Calculated properties

Task: estimate the EAM (force field) result for a (001) slab of MoSi2-type AlAu<sub>2</sub> (t<sub>film</sub> = 8.8 Å).
Answer: surface energy 1.40 J/m2

Q: What does LDA give for the (110) surface of chalcopyrite ZnSiP2 in I-42d (5.7 Å film) (remark: doubtful: it includes the strain energy of another functional's geometry)?
A: The surface energy is 1.12 J/m2.